ScInTe3 (Cmc21); rev-vdW-DF2; ρ: 5.49 g/cm³; ΔE vs. competing phases: 23 meV atom⁻¹
RbFeCl4 (rubidium tetrachloroferrate(III)) (Pnma); r2SCAN+U+rVV10; ρ: 2.64 g/cm³; ΔE vs. competing phases: 1 meV atom⁻¹
Cu2HgGeTe2Se2 (C2); r2SCAN+rVV10; ρ: 6.63 g/cm³; ΔE vs. competing phases: 21 meV atom⁻¹; cohesive energy: 3.12 eV/atom; DOS at the Fermi level: 0.01 per eV per atom
CuPt2S4 (P2/m); DFT-r2SCAN; ρ: 7.71 g/cm³; ΔE vs. competing phases: -8 meV atom⁻¹; cohesive energy: 4.31 eV/atom
Sr15Cu8ScO24 (C2); r2SCAN+U; ρ: 5.45 g/cm³; ΔE vs. competing phases: 35 meV atom⁻¹
β-gallium oxide (C2/m); DFT-r2SCAN; ρ: 5.93 g/cm³; ΔE vs. competing phases: -335 meV atom⁻¹; cohesive energy: 4.93 eV/atom; vs observed: density 5.88 g/cm³ (beta), cohesive energy 4.9031 eV per atom (β, monoclinic, 0 K)
Ag3Cu3P2S8 (P1); DFT-r2SCAN; ρ: 4.50 g/cm³; ΔE vs. competing phases: 6 meV atom⁻¹; cohesive energy: 3.48 eV/atom
Sr2Sc2O5 (C2/m); DFT-r2SCAN; ρ: 4.32 g/cm³; ΔE vs. competing phases: 92 meV atom⁻¹; cohesive energy: 6.28 eV/atom
rhabdophane-type samarium phosphate (P6422); r2SCAN+rVV10; ρ: 4.57 g/cm³; ΔE vs. competing phases: 56 meV atom⁻¹
Sr3CdO4 (Pm-3m); r2SCAN+rVV10; ρ: 5.72 g/cm³; ΔE vs. competing phases: 40 meV atom⁻¹; cohesive energy: 4.89 eV/atom
LuGaO3 (P63cm); DFT-r2SCAN; ρ: 8.17 g/cm³; ΔE vs. competing phases: 14 meV atom⁻¹; cohesive energy: 6.08 eV/atom; vs observed: LuGaO3 (phase not stated): density 8.8 g/cm³
ThFeAl4 (Cmcm); DFT-r2SCAN; ρ: 5.99 g/cm³; ΔE vs. competing phases: 74 meV atom⁻¹; cohesive energy: 4.48 eV/atom; DOS at the Fermi level: 0.49 per eV per atom
BiAsTe3 (P21/m); r2SCAN+rVV10; ρ: 6.74 g/cm³; ΔE vs. competing phases: 56 meV atom⁻¹; cohesive energy: 2.70 eV/atom
SrCa2O3 (P-3m1); DFT-r2SCAN; ρ: 4.02 g/cm³; ΔE vs. competing phases: 25 meV atom⁻¹; cohesive energy: 5.52 eV/atom
NaSi2N3 (Cmc21); DFT-r2SCAN; ρ: 3.19 g/cm³; ΔE vs. competing phases: -133 meV atom⁻¹; cohesive energy: 5.34 eV/atom
ReMnIr6 (P4/mmm); DFT-r2SCAN; ρ: 20.45 g/cm³; ΔE vs. competing phases: -16 meV atom⁻¹; cohesive energy: 6.93 eV/atom; DOS at the Fermi level: 0.61 per eV per atom